| formula | functional | remark | log₁₀ of the forward rate constant kf (s⁻¹) at 200 °C | log₁₀ of the forward rate constant kf (s⁻¹) at 300 °C | log₁₀ of the forward rate constant kf (s⁻¹) at 400 °C |
|---|---|---|---|---|---|
| the reaction CH3N* → CH3* + N* on Si-terminated tetragonal MoSi2(112) | harmonic transition-state theory on rev-vdW-DF2 | this method missed its lab check on barriers | -6.3 | -2.7 | -0.1 |